First-principles data

YSb3S6 (#11) | r2SCAN+rVV10 | calculated density: 4.40 g/cm3 | energy relative to competing phases: 4 meV atom⁻¹ | E_coh: 3.96 eV atom⁻¹
ZrMn6GaSn5 (#187) | DFT-r2SCAN | calculated density: 7.63 g/cm3 | energy relative to competing phases: 18 meV atom⁻¹ | E_coh: 3.56 eV atom⁻¹ | density of states at the Fermi energy: 0.57 per eV per atom
Co9Ge4B2 (#121) | DFT-r2SCAN | calculated density: 8.73 g/cm3 | energy relative to competing phases: 25 meV atom⁻¹ | E_coh: 4.80 eV atom⁻¹ | density of states at the Fermi energy: 0.40 per eV per atom
FeB-type HfSi (Pnma) | DFT-PBEsol | calculated density: 10.28 g/cm3 | energy relative to competing phases: -78 meV atom⁻¹ | density of states at the Fermi energy: 0.20 per eV per atom [expt.: density = 10.27 g/cm³ (FeB type)]
TlBiP2S6 (#4) | r2SCAN+rVV10 | calculated density: 4.65 g/cm3 | energy relative to competing phases: -17 meV atom⁻¹ | E_coh: 3.48 eV atom⁻¹
RbInTe (#62) | DFT-r2SCAN | calculated density: 4.43 g/cm3 | energy relative to competing phases: 92 meV atom⁻¹ | E_coh: 2.56 eV atom⁻¹
Ag2MgSnS4 (#111) | DFT-r2SCAN | calculated density: 4.24 g/cm3 | energy relative to competing phases: 22 meV atom⁻¹ | E_coh: 3.47 eV atom⁻¹
Sc5Ir19P12 (P-62m) | DFT-r2SCAN | calculated density: 13.31 g/cm3 | energy relative to competing phases: 40 meV atom⁻¹ | E_coh: 6.27 eV atom⁻¹ | density of states at the Fermi energy: 0.38 per eV per atom